* isolated neutral Zn–Pb atom pair, lowest electronic state found, classical scattering by the repulsive part of the potential, by centre-of-mass energy: scalar-relativistic PBE0 (remark: not checked against measurements) transport cross section at 100 eV 4.82 Å², transport cross section at 300 eV 3.13 Å², transport cross section at 1000 eV 1.76 Å², transport cross section at 3000 eV 0.973 Å²
* low-density a-InGaZnO4 (ρ = 5.24 g/cm³), H atom (of a hydroxyl; nearest O at 0.993 and 1.75 Å; its O has Ga at 1.88 Å (which has 4 O), In at 2.15 Å (5 O)) at an O vacancy holding two H (charge +2; as one H on metal and a hydroxyl; the missing O was bonded to 2 In and 2 Zn; nearest metals Zn at 1.9 Å, Zn at 2.0 Å, In at 2.3 Å, In at 2.7 Å and Ga at 3.5 Å): LAK on r2SCAN geometries (remark: such values missed their lab check, which had only other elements; a learned potential made the glass) ²H quadrupole coupling C_Q (eQV_zz/h) 0.209 MHz, quadrupolar asymmetry parameter ηQ 0.14
* cleavage of the Re(OH)3–OH bond in gas-phase Re(OH)4: PBE0-D3(BJ)//ωB97X-D3(BJ) (remark: not checked against measurements) dissociation energy at 0 K 3.28 eV
* Si dangling bond (three C back bonds) near the interface of SiO2 with the polar faces of 4H-SiC, 0.8 Å into the 4H-SiC from interface 1, the Si face, (0001), of 4H-SiC against SiO2, total charge -1, reaction: Si-H → H in one of that atom's back bonds: r²SCAN (remark: one path at one site in one model; the bonds that change differ from those named; only H's modes are counted; the same calculation in HSE06 missed its lab check) vibrational zero-point term in the forward activation barrier for ¹H -0.075 eV, ΔZPE of the forward barrier for D -0.053 eV, change in reverse barrier height due to zero-point energy, H case -0.086 eV, zero-point correction to the reverse barrier with deuterium -0.061 eV, zero-point energy of the products minus that of the reactants, with hydrogen 0.011 eV, ZPE correction to the reaction energy (D) 0.007 eV
* bare (10-10) facet of AlN, etch step *NH2 + *NH → *N + NH3(g) (NH3 forming from NH2 and a neighbouring NH; once the site has reacted with 3 HCl), 0.93 nm² cell: transition-state theory on RPBE//r2SCAN+rVV10 (remark: not checked against measurements; the initial surface may have a lower form; the products lie above the transition state) base-10 logarithm of the rate constant over the barrier, in s⁻¹, at 25 °C -33.7, base-10 logarithm of the rate constant over the barrier, in s⁻¹, at 250 °C -13.4, base-10 logarithm of the rate constant over the barrier, in s⁻¹, at 600 °C -2.5
* clean Cu(111), isopropoxodimethylaluminium adsorbed on a full inhibitor layer of acetylacetone (enol) (bound by Hacac → C5H7O2* + ½ H2; 2.7 per nm²), less one molecule per cell,, 1.48 nm² cell: r2SCAN+rVV10 (remark: not checked against measurements) ΔE_ads for the molecularly adsorbed state (negative = stable) -1.85 eV
* the gas-phase dissociation AlH2Et⁻ → AlH2 + C2H5⁻: ωB97M-V//ωB97X-D3(BJ) (remark: not checked against measurements) dissociation energy at 0 K 3.67 eV
* HF-mediated In–P bond scission in the InP model cluster In(OH)2(H2O)-PH2 in water, no further explicit waters, etchant at 1 mol/L, a path on which the metal first binds the new group: PBE0-D3(BJ)/SMD//B3LYP-D4 (remark: this method missed its lab check; the change with temperature is unreliable; the metal has fewer neighbors than in many solids, so may react far more easily than its film; the metal may hold too few waters; ωB97M-V's barriers on metals are below measured ones) log10(k_Eyring/s⁻¹) per bond at 80 °C with 1 mol/L etchant -1.3
* process e⁻ + Ru(O2CH)3 → Ru(O2CH)2 + O2CH⁻ (dissociative attachment, gas phase): PBE0-D3(BJ)//ωB97X-D3(BJ) (remark: not checked against measurements) thermochemical threshold at 0 K -0.20 eV
* non-crystalline Ga2O3, Ga atom (with a share of the trapped electrons; neighbours O at 1.89, 1.94 and 1.95 Å; nearest metal Ga at 2.49 Å; 1.63 Å from the defect) at an O vacancy holding one H (charge -1; as H on metal; the missing O was bonded to 3 Ga; nearest metals Ga at 1.6 Å, Ga at 1.6 Å, Ga at 2.1 Å, Ga at 3.3 Å and Ga at 3.4 Å): r²SCAN (remark: not checked against measurements; a learned potential made the glass; metals trap two of the electrons, and in HSE06 such forms are almost never as stable as charge +1; without the cell's charged background, about 0.2 eV higher per unit of positive charge; with the core hole its sign may differ) ΔEB(Ga 1s, initial state) with respect to the pristine-film Ga average 0.28 eV, initial-state Ga 1s core-level shift (CLS) from the same atom's binding energy in the pristine structure -0.01 eV
* Si (silicon), (O_{i} + S_{Si}) complex, charge 0, Cs symmetry, local vibrational mode: the 2nd highest of 2, mostly of atoms other than the defect's O and S: r²SCAN harmonic ¹⁶O → ¹⁸O isotope shift for the defect O atom -0.7 1/cm
* NH3(ads) → NH2(ads) + H(ads) on Mo(110) at a CH2CHCH2 precoverage of 2.7 nm⁻², 1.12 nm² cell: rev-vdW-DF2 (remark: this method missed its lab check on clean surfaces' barriers; the barrier may be too high, as the path starts above the reactants' lowest state; any barrier to entering the layer is left out) transition-state energy referenced to the vapour-phase reactant -0.03 eV